First-principles data

* Li2Ta3S6 in P63/mcm: r2SCAN formation enthalpy -1.4 eV atom⁻¹
* TlTaO3 in R-3: HSE06 formation enthalpy -2.3 eV atom⁻¹
* Ag2 Cd1 Te4 Ti1 in I-42m: r2SCAN formation enthalpy -0.4 eV atom⁻¹
* B2 Nb1 in I41/amd: r2SCAN formation enthalpy -0.7 eV atom⁻¹; vs experiment: B2 Nb1 (P6/mmm): formation enthalpy = -251.2 kJ/mol (298 K)